Q: What does DFT (PBE) give for rubidium platinum arsenide (Rb2PtAs2) (Cmcm, orthorhombic)?
A: The formation energy per atom is -0.49 eV/atom.